Simulation summary

Task: estimate the r2SCAN result for Cd1 Cu4 Pb2 S8 Zn1 [P-42m, tetragonal].
Answer: magnetic moment 0.00 μ_B/atom

Q: What does HSE06 give for MgZn3S4 [P-43m]?
A: The magnetic moment is 0.00 μ_B/atom.

Q: What does r2SCAN give for Ag1 Cu1 S3 Si1 Te1 Zn1 [P1, triclinic]?
A: The magnetic moment is 0.00 μ_B/atom.

Task: estimate the r2SCAN+rVV10 result for Ge2 Hg3 K2 Se8 [Aea2, orthorhombic].
Answer: magnetic moment 0.00 μ_B/atom